The reaction Si-H* + Ru(cymene)(chd) → Si-Ru(chd)(cymene·H)* (Ru(cymene)(chd) = (1,3-cyclohexadiene)(p-cymene)ruthenium) on dimerized Si(100)-(2×1) surface saturated with one H atom per dimer atom (1.18 nm² supercell) was studied in HSE06-D3(BJ)//r2SCAN+rVV10 (remark: r2SCAN+rVV10 missed its lab check on barriers; a higher saddle may lie on the way; a lower path may exist; crowded by its periodic images), where its activation energy Ea referenced to the adsorbed state equals 1.10 eV.
Within r2SCAN on r2SCAN+rVV10 geometries, the reaction Si-O + NH3 → Si-NH2 + H-O of one molecule with one Si-O bond in regular-density glassy SiO2 (structure created by bond switching) (breaking one 1.63 Å bond, chosen for its low saddle-point energy, between an attacked Si with 4 O ligands and a leaving O linking 2 Si at an angle of 133°) (remark: barely checked against measurements; the glass is a bond-switching model; other bonds change too; probably about 0.2 eV too low, to judge by coupled cluster on molecules; includes the molecule's move from another atom, where it may react more easily) is found to have an ETS − E(lowest state of the molecule beside the bond) of 1.13 eV.
Within ωB97M-V//r2SCAN+rVV10, the reaction N-H* + Mo(NtBu)2(NMe2)2 → N-Mo(NtBu)2(NMe2)* + HNMe2 (Mo(NtBu)2(NMe2)2 = bis(tert-butylimido)bis(dimethylamido)molybdenum) at a full inhibitor layer of acetic acid (bound by AcOH + NH2* → C2H3O2* + NH3; 4.3 per nm²) on a-Si3N4 with 4.3 NH2/nm² and 4.3 NH/nm² (1.16 nm² supercell) (remark: not checked against measurements; an unconfirmed saddle; crowded by its periodic images; its edge-sharing tetrahedra may be unusually reactive; one patch of a glass that a learned potential made; the slab has a lower form) is found to have an activation energy Ea referenced to the adsorbed state of 2.05 eV.
Within HSE06-D3(BJ)//r2SCAN+rVV10, the reaction HfCl4 → HfCl3* + Cl* (dissociative adsorption) on bare amorphous HfO2 (1.19 nm² cell) (remark: r2SCAN+rVV10 missed its lab check on barriers; a lower path may exist; one patch of a glass that a learned potential made) is found to have a forward barrier from the adsorbed state of 0.51 eV, a ΔE‡ relative to separated reactants of -2.49 eV and a backward energy barrier of 0.34 eV.